Calculated properties

With PBE, we obtain for the NiAs-type NbS(10$\bar{1}$2) surface (space group P6$_3$/mmc) a surface energy σ of 0.95 J m-2.
With r2SCAN+rVV10, we obtain for the tetragonal TaO$_5$P(001) surface a surface energy σ of 0.82 J m-2.
Calculations on the (100) surface of ThIr2 (space group Fd-3m) with PBE yield a surface energy σ of 1.63 J m-2.
Calculations on the hexagonal Ru$_2$La$_3$Ca(11$\bar{2}$0) surface (space group P6/mmm) with r²SCAN yield a surface energy σ of 0.54 J m-2.
With r2SCAN+rVV10, we obtain for the monoclinic Cd$_2$Cs$_2$O$_3$(001) surface (space group C2/m) a surface energy σ of 0.30 J m-2.
With r2SCAN+rVV10, we obtain for the half-Heusler BiPtY(110) surface a surface energy σ of 1.31 J m-2.
With r²SCAN, we obtain for the trigonal GaZnV$_2$N(0001) surface (space group P3m1) a surface energy σ of 1.11 J m-2.
Calculations on the cubic perovskite PaKO$_3$(210) surface with r2SCAN+rVV10 yield a surface energy σ of 1.32 J m-2.
With r2SCAN+rVV10, we obtain for the rhombohedral Cs$_5$C$_8$(0001) surface (space group R$\bar{3}$m) (same facet, different termination) a surface energy σ of 0.12 J m-2.
Calculations on the (010) surface of CsSbO2 (space group C2/c) with r2SCAN+rVV10 yield a surface energy σ of 0.23 J m-2.
With r2SCAN+rVV10, we obtain for the monoclinic Fe$_2$NiAs$_2$Te$_4$(010) surface (space group P2$_1$/c) (spin polarisation off) a surface energy σ of 0.83 J m-2.
Calculations on the tetragonal RuCaSi(001) surface (space group P4/nmm) with r²SCAN yield a surface energy σ of 0.45 J m-2.